Computed values

HISS predicts that SnCdCu2SeTe3 [Cm, #8] (uniaxially strained by +1.5% along [010]) has a calculated direct band gap of 1.059 eV, a strain energy of 1.246 meV atom⁻¹ and a σ_uniaxial (tensile > 0) of 0.931 GPa.

PBEsol+DMFT predicts that V2WTaS8 [Pmm2, #25] ((010) in-plane biaxial strain of +0.8%) has a maximum PM-phase persistent d-shell moment of 0.828 μB, a largest instantaneous d-electron local moment of 1.927 μB and a quasiparticle mass enhancement 1/Z of 1.558.

r2SCAN gives Ir2Sc3YMg4 [Amm2, #38] ((010) in-plane biaxial strain of -2.25%) a perpendicular strain ε_⊥ along the (010) normal of 2.441 %.

LDA predicts that Al3P2As [I-4m2, #119] (+3% biaxial strain in (001), no Poisson relaxation) has a calculated bandgap energy of 1.3 eV.